DFT results

formula; space group; method; optical birefringence at λ = 589 nm (provided ħω is below the direct bandgap); n at 589 nm (for ħω < direct Eg)
tetragonal ordered MgTe0.5Se0.5; P-4m2, tetragonal; r²SCAN+rVV10 with independent particles and HSE06's gap, at 589 nm; 0.023; 2.30
LaCrO4Cl; P21/c; r²SCAN+U with independent particles and r²SCAN+U's gap, at 589 nm; 0.127; 2.38
tetragonal tribarium silicate; I4/mcm, tetragonal; r²SCAN with independent particles and HSE06's gap, at 589 nm; 0.010; 1.87
rhombohedral MnZrO3; R3c, rhombohedral; r²SCAN with independent particles and HSE06's gap, at 589 nm; 0.053; 2.10